TiSi2 (Cmcm), vacancy-mediated migration of Rh, on Ti's site, paired with a vacancy of Ti, axes a < c < b by optB86b-vdW on r2SCAN geometries (remark: not checked against measurements; activation energies built on it missed their lab check) → energy barrier for migration parallel to [100] 3.99 eV, upper estimate of the hopping barrier for two-dimensional migration within the (010) plane 4.47 eV, upper limit on the migration energy for diffusion in all three dimensions 6.11 eV, highest transition-state energy among the impurity hops, referenced to the ground-state impurity–vacancy complex 3.99 eV